We ran DFT-PBEsol on trigonal BaSi<sub>2</sub> (P-3m1) and found that its D(E) averaged from about 0.2 eV below to about 0.2 eV above E<sub>F</sub> is 0.381 states/eV per atom, its mean Fermi velocity ⟨v<sub>F</sub>⟩ is 5.747 10⁵ m/s, its direction-averaged Drude plasma frequency is 4.140 eV, its in-plane Drude plasma frequency is 4.412 eV, its Drude plasma energy ħω_p along the c axis is 3.533 eV and its ρ × λ (directional average) is 19.78 10⁻¹⁶ Ω m².